Calculated properties

crystal & symmetry & case & method & remark & result \\
\hline
HN(CH$_{3}$)$_{2}$* → N(CH$_{3}$)$_{2}$* + H* step on the (101) face of Al/Cu-terminated θ-CuAl$_{2}$ & - & - & harmonic transition-state theory on optB88-vdW//rev-vdW-DF2 & the same calculation in rev-vdW-DF2 missed its lab check on barriers & log10(k$_{1}$/s⁻¹), forward step, T = 200 °C 3.9; log10(k$_{1}$/s⁻¹), forward step, T = 300 °C 5.5; log10(k$_{1}$/s⁻¹), forward step, T = 400 °C 6.7; log10(k$_{rev}$/s⁻¹) at 300 °C, per site at unit coverages 2.8; log10 γ at 300 °C, γ = reaction probability per gas-surface collision -1.6 \\
hafnium zirconate (HfZrO$_{4}$) & Pc & complex formed by substitutional Y on the Zr site and substitutional N on the O site, polar orthorhombic phase, Hf and Zr in alternate (001) planes, charge +2, on the O site with 2 Hf at 2.04 to 2.13 Å and 1 Zr at 2.17 Å, atom: Y with 7 O at 2.14 to 2.98 Å, part of the defect & r2SCAN meta-GGA & - & Y Bader charge q (ground state) 2.24 e \\
m-hafnium dioxide & - & substitutional Tc on the Hf site, charge 0, spin 3/2, about C1 symmetry, nucleus: Tc with 6 O at 1.93 to 2.16 Å, part of the defect and with the most spin & DD-PBE0 on HSE06 geometries & - & atomic spin population (Voronoi partitioning) 2.437 electrons \\
rutile titanium(IV) oxide & - & substitutional Co on the Ti site, charge +2, spin 3/2, about Cs symmetry, nucleus: O with 1 Co at 1.81 Å and 2 Ti at 2.22 to 2.24 Å, 2.57 Å from the atom with the most spin & r²SCAN on HSE06 geometries & a lower, rearranged state exists & electric quadrupole interaction constant eQV_zz/h of O-17 -7.25 MHz; atomic spin population (Voronoi partitioning) 0.671 electrons \\
H-covered Ge(110) surface, apart from the reacting sites & - & reaction GeH3SiH3(g) → GeH3* + SiH3* (dissociative adsorption) at two bonded surface atoms (bare Ge and bare Ge), periodic surface cell, 1.36 nm² & r²SCAN+rVV10 & other bonds change too; the product isn't quite the equation's & ZPE correction to the reaction energy, separated reactants → product -0.02 eV \\
Si(111):F with one F per top Si & - & etch step (*Si)SiF3 + Br(g) → *Si• + SiBrF3(g) (Br• breaking the last Si-Si back bond; once the site has reacted with 2 F2), 1.15 nm^2 surface supercell & r²SCAN+rVV10 & this method missed its lab check on barriers; an adsorbed atom starts beneath the surface; semilocal DFT tends to lower or remove radicals' barriers; without the halogen atom's spin-orbit coupling & transition-state energy relative to the separated reactants 0.14 eV \\
reaction W(C6H6)2(g) + 12 N2O(g) → W(s) + C6H6(g) + 6 CO2(g) + 3 H2(g) + 12 N2(g) & - & - & optB88-vdW//rev-vdW-DF2 & this method missed its lab check, putting depositions too far uphill & reaction energy (electronic) -30.62 eV; reaction free energy ΔG(T = 200 °C, p$_{i}$ = 1 bar for each gas) -37.80 eV; reaction free energy ΔG(T = 300 °C, p$_{i}$ = 1 bar for each gas) -39.09 eV; reaction free energy ΔG(T = 400 °C, p$_{i}$ = 1 bar for each gas) -40.40 eV \\
gaseous SeEtF & - & name: ethylfluoroselenium & binary-encounter-Bethe (BEB) theory on G0W0 levels//ωB97X-D3(BJ) & not checked against measurements & electron-impact ionization rate constant (Maxwellian EEDF, T$_{e}$ = 2 eV) 3.3e-16 m³/s; electron-impact ionization rate constant (Maxwellian EEDF, T$_{e}$ = 3 eV) 2.4e-15 m³/s; electron-impact ionization rate constant (Maxwellian EEDF, T$_{e}$ = 5 eV) 1.5e-14 m³/s; electron-impact ionization rate constant (Maxwellian EEDF, T$_{e}$ = 10 eV) 7.5e-14 m³/s \\
antiparallel bilayer of Bi2Se3 with its upper layer shifted 5/12 of the cell's long diagonal from AbCaB BaCbA stacking & - & sites lettered from the bottom, anions in capitals, AbCaB CbAcB is at 1/3 & r²SCAN+rVV10 & not checked against measurements & energy relative to AbCaB CbAcB stacking 14.83 meV per unit cell; interlayer distance between facing atomic planes 2.969 angstrom; out-of-plane potential difference (top minus bottom, in vacuum) 7.0 mV \\
O-modified TiN(100) (N → 2 O, 5.6 per nm²), initially bare & - & recoil ejection of TiO from the surface, kick along the outward normal to the group TiO as a whole with ligands that it shared with its neighbours, which has 1 Ti-N, 3 Ti-O and 1 O-Ti bonds to the surface and whose Ti is outermost, 0.71 nm² cell at 0 K & r²SCAN molecular dynamics & not checked against measurements & residual outward E$_{trans}$ of escaped TiO (est., E$_{recoil}$ = 13.4 eV) 0.12 eV; residual outward E$_{trans}$ of escaped TiO (est., E$_{recoil}$ = 13.83 eV) 0.39 eV; residual outward E$_{trans}$ of escaped TiO (est., E$_{recoil}$ = 15.21 eV) 2.14 eV; residual outward E$_{trans}$ of escaped TiO (est., E$_{recoil}$ = 18.22 eV) 5.84 eV \\
Si-O bond breaking by H2O in the water-solvated Si(OSiH$_{3}$)(OH)$_{2}$-OSiH$_{3}$ cluster model of SiO$_{2}$ & - & 1 additional explicit water molecule(s), neat water, associative pathway & r²SCAN-D4/SMD//B3LYP-D4 & this method missed its lab check; the change with temperature is unreliable & log10 of the reaction rate per bond in 1/s from the Eyring equation for pure water at 80 °C -3.5; log10 of the reaction rate per bond in 1/s from the Eyring equation for pure water at 160 °C -2.1 \\
non-crystalline In-Ga oxide of metal composition In:Ga = 1:2 & - & Ga atom (bonded to 5 O; 3.91 Å from the defect) at an O vacancy (charge +2; the missing O was bonded to 3 In and 1 Ga; nearest metals In at 2.3 Å, In at 2.3 Å, Ga at 2.5 Å, In at 2.9 Å and Ga at 3.6 Å) & r2SCAN meta-GGA & such values missed their lab check; a learned potential made the glass; includes a lasting rearrangement of the glass & gallium-71 quadrupolar coupling C_Q -21.4 MHz; electric-field-gradient (EFG) asymmetry η 0.19 \\
MnCl2(10-14) & - & reaction Mn(Me2amd)2* → Mn vacancy + Mn(Me2amd)2(g) (Me2amd = N,N'-dimethylacetamidinate) at a top Mn atom (originally bonded to 5 Cl), 1.58 nm² cell & HSE06-D3(BJ)//r²SCAN+rVV10 & not checked against measurements & energy to desorb the etch product 2.98 eV \\
zinc-blende InP & F-43m & C on P's site next to P on In's site, charge -1, C3v symmetry, local vibrational mode: the 3rd highest of 6, 2-fold degenerate, in a phonon gap & r2SCAN meta-GGA & - & mode kinetic energy fraction on the defect P 0.61; mode kinetic energy fraction on the defect C 0.08; max. E$_{kin}$(atom)/E$_{kin}$(mode) among the 3 P atoms at 2.69 Å from the defect P 0.06; mode kinetic energy fraction on the 2nd largest contributor of the 3 P neighbors 2.69 Å from the defect's P 0.05; proportion of the mode's vibrational kinetic energy localized on one P neighbor 2.69 Å from the P of the defect (3rd highest of 3 such neighbors) 0.05 \\
reaction HCl* + O* → OH* + Cl* on Mo/N-terminated β-Mo2N(001) & - & - & harmonic transition-state theory on RPBE//rev-vdW-DF2 & no saddle, as the path falls straight to the products & log10 k$_{fwd}$ (s⁻¹ per site, unit coverages) at 200 °C 13.0; log10 k$_{fwd}$ (s⁻¹ per site, unit coverages) at 300 °C 13.1; log10 k$_{fwd}$ (s⁻¹ per site, unit coverages) at 400 °C 13.0 \\
amorphous In-Zn oxide (In:Zn = 1:2) & - & Zn atom (bonded to 4 O; 2.29 Å from the defect) at an O vacancy with two H 4.1 and 4.2 Å away (charge 0; as two H on metals; the missing O was bonded to 4 In; the metals nearest to the vacant site are In at 2.3 Å, In at 2.6 Å, In at 2.6 Å, In at 2.8 Å and Zn at 3.0 Å) & r2SCAN meta-GGA & such values missed their lab check; a learned potential made the glass; the sign means little, as η is near 1 & zinc-67 quadrupolar coupling C_Q -24.1 MHz; electric-field-gradient (EFG) asymmetry η 0.99 \\
gas-phase reaction Fe(PF3)5 → Fe(PF3)4 + PF3 & - & - & a collision-limit estimate on r²SCAN-D4//PBE0-D3(BJ) & not checked against measurements & upper-limit estimate of log10(k$_{∞}$ / s⁻¹) at T = 200 °C 0.6 \\
bare Cu2O(111) & - & surface Cu atom (bonded to 2 O; 0.6 Å below the adsorbate-free surface's top heavy atom) beside reacted 1,3-dimethylimidazol-2-ylidene (turned into C5H8N2O (with O from the slab, with no bond to the surface)), coverage 0.81 per nm² & PBEsol ΔSCF on r²SCAN+rVV10 geometries & its lab check passed, but had no case like this; another termination may be more stable; the surface is metastable, as it has a lower form; includes a rearrangement of the slab; other products may be lower; less sure for a transition metal in a compound & Cu 2p3/2 CLS relative to the substrate component 0.17 eV \\
the reaction O2* → 2 O* on Ru(10-15) precovered with 2.2 tmm per nm² & - & 1.35 nm² cell, tmm: trimethylenemethane & RPBE//rev-vdW-DF2 & counts from the reactant's rearranged layer; the search may have missed a lower arrangement of the layer; any barrier to entering the layer is left out; no saddle was found on the path & energy of the highest point on the proposed path relative to the gas-phase reactant -2.35 eV \\
clean Co(0001) surface & - & Al atom (bonded to C and Cl, and to 3 Co of the surface) of intact adsorbed AlMe2Cl, surface coverage 1.19 nm⁻² & PBEsol ΔSCF on r²SCAN+rVV10 geometries & its lab check passed, but had no case like this; partly dissociated, with a bond stretched by over 18%; its calibration, in a metal, may not carry over; at best metastable, as a reacted form is lower & Al 2p3/2 core-level binding energy (CLBE, Fermi-level reference, aligned to one measured peak) 73.08 eV \\
polar Pca2₁ phase of Hf$_{0.5}$Zr$_{0.5}$O$_{2}$ with 12.5 cat.% Tm and compensating vacancies on 3.12% of O sites & - & unstressed, disorder represented by a single Hf$_{14}$Zr$_{14}$Tm$_{4}$O$_{62}$ quasirandom cell & DFT (PBEsol) & not checked against measurements & unit-cell parameter a 5.240 angstrom; unit-cell parameter b 5.067 angstrom; c-axis lattice constant 5.111 angstrom \\
non-crystalline In-Ga oxide of metal composition In:Ga = 2:1 & - & O atom (bonded to 2 In and 1 Ga; 3.25 Å from the defect) at an O vacancy holding one H (charge -1; as H on metal; the missing O was bonded to 2 In and 1 Ga; nearest metals In at 1.9 Å, In at 2.0 Å, Ga at 2.8 Å, In at 3.4 Å and In at 3.4 Å) & r2SCAN meta-GGA & not checked against measurements; a learned potential made the glass; it may ionize in a larger cell; metals trap two of the electrons, and in HSE06 such forms are almost never as stable as charge +1; includes a lasting rearrangement of the glass; without the cell's charged background, about 0.2 eV higher per unit of positive charge; with the core hole its sign may differ & O 1s XPS binding energy shift (initial-state approximation) referenced to the mean of all O sites in the defect-free film -0.36 eV; change in the atom's initial-state O 1s binding energy on introducing the defect -0.10 eV \\
zirconium disilicide (ZrSi$_{2}$) & Cmcm & substitutional W on the Si site, lowest-energy inequivalent site, rich limits bounded by the elemental phases or spontaneous vacancy formation, competing compounds not considered & r2SCAN meta-GGA & not checked against measurements & dissolution energy of W from bulk W (Zr-rich) 1.57 eV; dissolution energy of W from bulk W (Si-rich) 2.36 eV \\
transition state for the gas-phase abstraction reaction RhH(CO)$_{4}$ + Br → Rh(CO)$_{4}$ + HBr & - & reaction path with spin multiplicity 2 & ωB97X-D3(BJ) & - & unsigned imaginary frequency ν$_{i}$ 557 cm^-1; additional inter-reactant Rh–Br bond distance 2.99 angstrom; Mayer bond order (MBO) of the additional Rh–Br bond linking the reactants 0.44; sum of Hirshfeld charges on the atoms of the first reactant 0.29 e; net spin population on the first reactant fragment 0.63 \\
the gas-phase addition WOF4 + SiH3N(CH3)2 → W(N(CH3)2)(SiH3O)F4 & - & - & PBE0-D3(BJ)//ωB97X-D3(BJ) & not checked against measurements & Δ‡H at 298 K (singlet PES, referenced to separated reactants) 18.8 kJ/mol \\
clean β-Si$_{3}$N$_{4}$(0001) slab & - & C atom (in C8H21N2Si; bonded to 2 H, C and N; one of 4 alike) of reacted SiH2(NEt2)2 (split into C8H21N2Si (on N and Si) and H (on Si)), surface coverage 0.67 nm⁻² & PBEsol ΔSCF on r²SCAN+rVV10 geometries & not checked against measurements; the surface is metastable, as it has a lower form; other products may be lower & ΔE$_{B}$ C 1s (ref. C bonded to 2 H, N and C in gaseous BDEAS) 0.57 eV \\
clean Ir(111) surface & - & band of the skeletal bend at C bonded to Co, Ir and O (mixed with the symmetric Co-C stretch of CH bonded to two C and Co; skeletal bend at Ir bonded to C, Co and 9 Ir; the 3rd highest in wavenumber of 3 such; one mode per cell) at the reacting site after the step CoCp(CO)2 → Co(C5H5)(CO)* + CO*, supercell cross-section 1.0 nm² & DFT (PBEsol) & such values missed their lab check in r2SCAN+rVV10; the product may have lower forms & harmonic frequency 416 cm^-1 \\
α-Al2O3 & R-3c & Hf on Al's site next to N on O's site, charge +1, spin 1/2, about C1 symmetry, nucleus: Al with 5 O at 1.86 to 2.00 Å and 1 N at 1.91 Å, 1.91 Å from the atom with the most spin & HSE06 hybrid DFT & the isotropic part lacks core polarization & smallest-magnitude principal value of the ²⁷Al hyperfine tensor -17.0 MHz; principal ²⁷Al hyperfine coupling of second-largest magnitude -20.8 MHz; largest-magnitude principal component of A(²⁷Al) -21.0 MHz \\
bixbyite indium sesquioxide & - & substitutional Hg on the In site, In site with O coordination number 6 and average bond distance 2.19 Å, supercell moment 0 μB for charge +1, 1 μB for charge 0 & HSE06 + one-dimensional multiphonon theory & the host also self-traps holes; such values missed their lab check badly, and real capture can be far faster & hole capture cross section by direct multiphonon emission at 300 K for the defect in charge state 0 3.3e-15 cm²; hole capture cross section by direct multiphonon emission at 150 K for the defect in charge state 0 5.1e-15 cm²; hole capture cross section by direct multiphonon emission at 450 K for the defect in charge state 0 2.5e-15 cm²; nonradiative hole capture coefficient at 300 K, direct multiphonon emission, for a centre initially in charge state 0 1.7e-08 cm³/s; E$_{a}$ of the hole-capture cross-section σ$_{p}$(T) around 300 K (initial charge state q = 0) -0.02 eV \\
cobalt disilicide (CoSi$_{2}$) & Fm$\bar{3}$m & vacancy-mediated migration of In, substituting for Si, as a complex with a vacant Si site & PBEsol on r²SCAN geometries & not checked against measurements; activation energies built on it missed their lab check & migration barrier within the (1$\bar{1}$1) plane 1.58 eV; upper bound on the migration barrier for three-dimensional diffusion 1.58 eV; highest saddle-point energy for solute jumps, relative to the most stable solute–vacancy pair 1.58 eV \\
amorphous InGaZnO$_{4}$ with 6.9 OH groups/nm² & - & surface O atom (bonded to In, and to B of the adsorbate; 0.1 Å above the adsorbate-free surface's top heavy atom) beside the adsorbed product of the step O-BCl2* + H2O → O-BCl(OH)* + HCl (earlier: BCl3 binds at O-H and loses Cl as HCl), surface coverage 0.86 nm⁻² & r²SCAN on r²SCAN+rVV10 geometries & one small patch, and a learned potential made the glass; the surface is metastable, as it has a lower form; the product may have lower forms & ground-state q$_{Bader}$(O) -1.46 e; O Bader charge (core-hole state, incl. hole charge) -0.84 e \\
α-cristobalite SiO2(101) with 4.9 single silanols per nm² & - & loss peak (mostly the antisymmetric Si-O stretch of O bonded to two Si) in the infrared difference spectrum (after less before, reacting groups only, field normal to the surface, 20 cm-1 line width) of the step O-SiMe3* + AlMe3 → O-AlMe2* + SiMe4 (earlier: SiMe3(NMe2) binds at O-H and loses NMe2 as HNMe2), 1.6 nm² cell & r²SCAN+rVV10 & such values missed their lab check in r2SCAN+rVV10; the product may have lower forms & harmonic frequency 1083 cm^-1 \\